When AgGa (#221) is calculated with rev-vdW-DF2, the E_form is 0.1 eV/atom.